formula	space group	system	method	remark	E_sol relative to the pure solute element [eV]
La4Rh3	I-43d	single zirconium impurity atom	r2SCAN meta-GGA	it replaces La; with a chemical potential of -0.28 eV for the replaced atom	0.08